Simulation summary

| Compound | Space group | System | Functional | Result |
|---|---|---|---|---|
| Al2Co3Ti | P4/mmm, tetragonal | - | MACE-MPA-0 (machine-learned potential) | elastic stiffness c44 113.8 GPa; polycrystalline Poisson's ratio ν (Hill average) 0.284; vL (polycrystal) 6.761 km s⁻¹; transverse acoustic velocity vT in polycrystalline form 3.715 km s⁻¹; Debye temperature derived from elastic moduli 536.0 K |
| TaAuBr6 | R-3, rhombohedral | at 2 GPa | GLLB-SC | computed Eg (direct) 1.634 eV |